DFT results

When cyclo[CH2CH2CH2CH2CH2CH]* to cyclo[CH2CH2CH2CH2CHCH]* + H* over Si-terminated C54-TiSi2(111) is calculated with optB88-vdW//rev-vdW-DF2 (remark: the same calculation in rev-vdW-DF2 missed its lab check), the intrinsic activation energy of the surface step, from the adsorbed reactant is 1.39 eV.
We ran HSE06 on r²SCAN geometries on an O atom (bonded to 1 In, 1 Ga and 1 Zn; 3.05 Å from the defect) at an O vacancy (charge +2; the missing O was bonded to 2 Ga and 1 Zn; nearest metals Zn at 2.3 Å, Ga at 2.5 Å, Ga at 2.7 Å, In at 3.3 Å and Ga at 3.8 Å) in underdense amorphous InGaZnO4 of density 5.24 g/cm³ (remark: such values missed their lab check; a learned potential made the glass; includes a lasting rearrangement of the glass) and found that its ¹⁷O quadrupolar coupling constant C_Q is 5.53 MHz.
When Ta at the Σ5 (310)[001] symmetric tilt grain boundary in bcc Mo (substituting for Mo, 1.27 solute atoms per nm²) is calculated with LAK + Landauer transport (remark: the same calculation in r2SCAN missed its lab check on pure metals' clean boundaries; the solute hardly binds there; the solute's site lies off the boundary plane; may not be converged), the impurity-induced excess boundary resistance (resistance × area) is 0.033 fΩ m², the area-normalized resistance is 0.736 fΩ m², the mean reflection coefficient for electrons is 46.5 % and the area-normalized Landauer conductance is 0.6322 ×10¹⁵ S/m².
When the elementary step Ru(CH2C(CH)CH2)_ad → Ru_ad + CH2C(CH)CH2_ad on aluminum-terminated RuAl(100) is calculated with harmonic transition-state theory on optB88-vdW//rev-vdW-DF2 (remark: the same calculation in rev-vdW-DF2 missed its lab check on barriers), the log10(kf/s⁻¹) at 200 °C is 4.8, the log10(kf/s⁻¹) at 300 °C is 6.2, the log10(kf/s⁻¹) at 400 °C is 7.2 and the log10 of the reverse rate coefficient in s⁻¹ per surface site at 300 °C, for unit coverages of the reacting species is 6.2.
We ran scalar-relativistic r²SCAN on the manganese–krypton neutral-atom pair in isolation (lowest of the calculated electronic states) and found that its HOMO level at 0.25 Å separation is -4.87 eV, its HOMO level at 0.3 Å separation is -5.16 eV, its HOMO level at 0.35 Å separation is -2.72 eV, its HOMO level at 0.4 Å separation is -3.41 eV, its HOMO level at 0.45 Å separation is -4.13 eV and its HOMO level at 0.5 Å separation is -3.69 eV.
When gaseous Ta(NH2)2⁺ (triplet, cation of: diamidotantalum) is calculated with ωB97M-V//ωB97X-D3(BJ) (remark: the singlet is spin-contaminated, so the true gap may differ much; a ground state's spin is unsure), the electronic energy of the singlet state with respect to the triplet state is 0.00 eV.
We ran r²SCAN-D4//ωB97X-D3(BJ) on the gas-phase dissociative ionization e⁻ + Ru(tBu-dad) → Ru + tBu-dad⁺ + 2 e⁻ (tBu-dad: 1,4-di-tert-butyl-1,4-diazabutadiene) (remark: not checked against measurements; a ground state's spin is unsure; an atom's spin-orbit lowering may be too small) and found that its minimum energy thermochemically required for the reaction at 0 K is 10.78 eV.
We ran PBE0-D3(BJ) on gaseous Ti(OMe)4(OH2) and found that its minimum Ti-O distance from the central atom to a ligand is 1.791 Å, its longest center-to-ligand Ti-O distance is 2.386 Å, its intrinsic atomic orbital partial charge on the central titanium is 1.52 e and its Q_Bader of the central Ti is 2.34 e.
We ran RPBE on r²SCAN geometries on Cu diffusion by exchange with a vacancy in orthorhombic NiSi (Pnma) (Ni-site species + V_Ni pair, cell setting b < a < c, chemical-potential range cut off by elemental precipitation or spontaneous vacancies, stability against other compounds not imposed) (remark: the same calculation in r2SCAN missed its lab check; diffusion in real samples may be far faster) and found that its Ni-rich activation energy for diffusion via equilibrium vacancies is 4.03 eV and its Si-rich activation energy for diffusion via equilibrium vacancies is 3.11 eV.
When interstitial H at the Si core of the basal 30° Shockley partial in hexagonal SiC (P63mc) (4H polytype, Burgers vector 1/3⟨1-100⟩, line along ⟨11-20⟩, glide plane (0001), core structure: glide set, with its core atoms paired along the line, one defect per 12.3 Å of line) is calculated with r²SCAN (remark: this method missed its lab check in Si), the segregation energy to the dislocation with EF at VBM + 0.44 eV, sign chosen so that positive means attraction is 1.55 eV and the segregation energy to the dislocation with EF at VBM + 2.44 eV, sign chosen so that positive means attraction is 0.27 eV.
We ran optB88-vdW on rev-vdW-DF2 geometries on an ordered monolayer of the alkyne C20H38 (R-C≡CH → RCC* + ½ H2, R = octadecyl) on bare W(110) (3.54 molecules per nm², 1 per cell) (remark: not checked against measurements; noisy by about 0.05 eV) and found that its φ (uncoated substrate) is 5.05 eV.
When the etch step (*Ge)GeF3 + HF(g) + HF(g) → *GeH + GeF4(g) + HF(g) (HF breaking the last Ge-Ge back bond, with a second HF as the proton's relay; once the site has reacted with 2 HF) on Ge(100)-(2×1), with one H on each dimer atom (1.28 nm² cell) is calculated with HSE06-D3(BJ)//r²SCAN+rVV10 (remark: r2SCAN+rVV10 missed its lab check on barriers; a barrierless path may exist; other bonds change too; the products lie above the transition state; the saddle covers only part of the step), the intrinsic activation barrier (referenced to the adsorbed reactants) is 1.82 eV and the transition state energy ETS referenced to the free reactants is 1.16 eV.
When V_O with 2 added H near the a-Al2O3/a-InGaZn4O7 interface (1.0 Å deep in a-InGaZn4O7, measured from interface 1) is calculated with r²SCAN (remark: one site in one model; one charge is only metastable; the same calculation in HSE06 missed its lab check), the +2/+1 trap level above the valence band edge of amorphous InGaZn4O7 is 3.96 eV.
When the reaction OH* → H* + O* on Rh(111) is calculated with rev-vdW-DF2 (remark: this method missed its lab check), the intrinsic activation energy of the surface step, from the adsorbed reactant is 1.00 eV.
We ran r²SCAN on a Zn atom (bonded to 4 O; 2.85 Å from the defect) at an O vacancy (charge +2; the missing O was bonded to 3 Ga and 1 Zn; nearest metals Ga at 2.1 Å, Ga at 2.3 Å, Ga at 2.8 Å, Zn at 2.9 Å and Ga at 3.1 Å) in amorphous oxide of Ga and Zn in the atomic ratio 5:1 (remark: not checked against measurements; a learned potential made the glass; includes a lasting rearrangement of the glass; without the cell's charged background, about 0.2 eV higher per unit of positive charge; with the core hole its sign may differ) and found that its initial-state Zn 1s core-level binding energy shift relative to the Zn average in the defect-free film is 0.24 eV and its defect-induced initial-state shift in the Zn 1s binding energy of the same atom is 0.07 eV.
When an In atom (with a share of the trapped electrons; neighbours O at 2.06, 2.23, 2.24 and 2.26 Å; nearest metal Zn at 2.73 Å; 4.39 Å from the defect) at interstitial H (charge -1; as a hydroxyl; nearest metals Zn at 2.4 Å, Zn at 2.5 Å, In at 2.5 Å, In at 2.6 Å and In at 2.7 Å) in amorphous oxide of In and Zn in the atomic ratio 1:1 is calculated with r²SCAN ΔSCF (remark: not checked against measurements; a learned potential made the glass; it may ionize in a larger cell; metals trap two of the electrons, and in HSE06 such forms are almost never as stable as charge +1; includes a lasting rearrangement of the glass; without the cell's charged background, about 0.2 eV higher per unit of positive charge), the ΔEB(In 3d) with respect to the pristine-film In average is -0.49 eV.